First-principles data

monoclinic hafnium oxide, (Hᵢ–Nᵢ) defect complex, charge +1, spin 1/2, about C1 symmetry, nucleus: Hf with 7 O at 2.03 to 2.30 Å and 1 N at 2.86 Å, 2.86 Å from the atom with the most spin; DD-PBE0 on HSE06 geometries (remark: this charge is never the stable one; the isotropic part lacks core polarization); ¹⁷⁷Hf Fermi contact hyperfine interaction 14.7 MHz; ¹⁷⁷Hf anisotropic hyperfine parameter b (A∥ = a + 2b) 1.51 MHz
HfZrO₄ (HZO) (space group Pc, No. 7), V_{O} center, polar orthorhombic phase, Hf and Zr in alternate (001) planes, charge -1, spin 1/2, on the O site with 2 Hf and 2 Zr at a mean 2.19 Å, about C1 symmetry, nucleus: Hf with 6 O at 2.04 to 2.23 Å, 3.39 Å from the atom with the most spin; PBEsol on HSE06 geometries (remark: hardly checked against measurements for such a metal; the isotropic part lacks core polarization); ¹⁷⁷Hf Fermi contact hyperfine interaction 45.1 MHz; ¹⁷⁷Hf anisotropic hyperfine parameter b (A∥ = a + 2b) 4.13 MHz